At the PBEsol on HSE06 geometries level, a Si dangling bond (backed by two N and one O) with added O (charge -1; 2.7 Å into the amorphous Si4O5N2 from the interface; nearest its centre are O at 0.8 Å, Si at 0.8 Å and N at 2.1 Å) in a stack of Si₄O₅N₂ on (001)-oriented Si (remark: atoms' shifts narrowly missed their lab check; one small model of the interface) shows a Si 2p ΔBE due to the defect (initial state, single atom, r = 3.6 Å from the defect centre) of -0.29 eV, a Si 2p ΔBE due to the defect (initial state, single atom, r = 3.7 Å from the defect centre) of -0.09 eV, a N 1s ΔBE due to the defect (initial state, single atom, r = 3.8 Å from the defect centre) of -0.35 eV, an O 1s ΔBE due to the defect (initial state, single atom, r = 3.9 Å from the defect centre) of -0.28 eV, a N 1s ΔBE due to the defect (initial state, single atom, r = 4.2 Å from the defect centre) of -1.30 eV and a N 1s ΔBE due to the defect (initial state, single atom, r = 4.4 Å from the defect centre) of -0.20 eV.